Calculated properties

The reaction H(g) → H(surface) on Si(111), with one H on each top Si atom, after adsorbing 3.5 H per nm² (1.15 nm² cell) was studied in RPBE//r2SCAN+rVV10 (remark: r2SCAN+rVV10 missed its lab check on metals; a rebuilt layer, which a real surface needn't reach), where its mean reaction energy (from zero up to this coverage) equals -1.95 eV.
Within r2SCAN with spin–orbit coupling, Zr₅ZnSb₃ (P6₃/mcm) (r²SCAN geometry) is found to have a ballistic conductance per area (across the (0001) plane) of 0.257 ×10¹⁵ S/m², a ballistic conductance per area (across the (10-10) plane) of 0.233 ×10¹⁵ S/m², a ballistic conductance per area (across the (11-20) plane) of 0.235 ×10¹⁵ S/m² and a ballistic conductance per area (across the (10-11) plane) of 0.267 ×10¹⁵ S/m².